Formula; Space group; Case; Method; Calculated E_gap [eV]
NaFeAlH6 (sodium iron aluminum hydride); P312, no. 149; ε_biax = -1.5% in the (0001) plane; B3LYP; 3.6
Li2NiBr5 (lithium nickel bromide); Cm, no. 8; -; HSE12; 1.1
LaSc2O4 (lanthanum scandium oxide); Cmcm, no. 63; -; HSE06; 0.0
NiAs-type NbS; -; uniaxially strained by +3% along [1-100]; HSE12; 0.0